Crystal, Symmetry, System, Method, Remark, ⁸⁹Y isotropic hyperfine coupling constant [MHz], Anisotropic ⁸⁹Y hyperfine parameter b (A∥ = a + 2b) [MHz]
cubic yttrium sesquioxide, -, "V_Y–N_O complex, charge -3, spin 1/2, on the Y site with 6 O at a mean 2.28 Å, about C1 symmetry, nucleus: Y with 1 N at 2.22 Å and 5 O at 2.27 to 2.36 Å, 2.22 Å from the atom with the most spin", r²SCAN on HSE06 geometries, the isotropic part lacks core polarization, 7.34, -1.28
HfO2, Pca21, "Ta on Hf's site next to Y on Hf's site, charge +1, spin 1/2, about C1 symmetry, nucleus: Y with 8 O at 2.18 to 3.04 Å, part of the defect, 2.37 Å from the atom with the most spin", DD-PBE0 on HSE06 geometries, the electron may be partly the host's own; the isotropic part lacks core polarization, 1.49, -0.52